Computed values

## F1 La1 O4 W1 [C2/m]
r2SCAN results
E_coh (SOC): 6.52 eV atom⁻¹

## F13 Hf2 Li5 [C2/m]
r2SCAN results
E_coh (SOC): 5.16 eV atom⁻¹